orthorhombic F$_{5}$InTi in Immm / r2SCAN+U / hole effective mass along the a axis 0.66 m₀ / m$_{h}$* (∥ c) 1.1 m₀ / m$_{h}$* along b 2.7 m₀